Simulation summary

amorphous SiO2 with 4.1 OH per nm², reaction [C6H4N3]* + Mo(CO)6 → [C6H4N3]Mo(CO)5* + CO at a full inhibitor layer of benzotriazole (bound by benzotriazole + OH* → C6H4N3* + H2O; 2.1 per nm²), less one molecule per cell,, 1.45 nm² cell, gas at 10 Pa by transition-state theory on ωB97M-V//r2SCAN+rVV10 (remark: not checked against measurements; from a constrained structure, not a true saddle; one patch of a glass that a learned potential made; the reference layer relaxed to a lower form; the slab has a lower form; with estimated vibrations) => log10 of the first-order rate constant for reaction of the adsorbed species, in s⁻¹, at 250 °C -1.5
β-Si3N4(0001) with 6.0 × 10¹⁴ cm⁻² OH and 6.0 × 10¹⁴ cm⁻² NH, reaction EtOH → OEt* + H* (by O-H scission, opening one of the surface's Si-N bonds; EtOH = ethanol), 1.50 nm² cell, gas at 10 Pa by transition-state theory on ωB97M-V//r2SCAN+rVV10 (remark: r2SCAN+rVV10 missed its lab check on sticking probabilities; the slab has a lower form; with estimated vibrations) => log10 of the first-order rate constant for reaction of the adsorbed species, in s⁻¹, at 250 °C -9.7
bare W(110) surface, reaction MoO2Cl2 → MoOCl2* + O* at a full inhibitor layer of acetic acid (bound by AcOH → C2H3O2* + ½ H2; 7.4 per nm²), 1.48 nm² cell, gas at 10 Pa by transition-state theory on rev-vdW-DF2//r2SCAN+rVV10 (remark: not checked against measurements; from a constrained structure, not a true saddle; the adsorbed precursor is ionized, so this holds only at about one per cell; the inhibitors move aside, over an unknown barrier; the top may be a constrained point on the way into the layer; with estimated vibrations) => log10 of the first-order rate constant for reaction of the adsorbed species, in s⁻¹, at 400 °C -7.1
hydroxylated m-ZrO2(-111) with 4.5 bridging OH/nm², reaction O-H* + Ru(chd)(CO)3 → O-Ru(CO)3(chd·H)* (Ru(chd)(CO)3 = tricarbonyl(1,3-cyclohexadiene)ruthenium), 1.33 nm² cell, gas at 10 Pa by transition-state theory on optB88-vdW//r2SCAN+rVV10 (remark: r2SCAN+rVV10 missed its lab check on sticking probabilities; a lower path may exist; with estimated vibrations) => log10 of the first-order rate constant for reaction of the adsorbed species, in s⁻¹, at 250 °C -7.4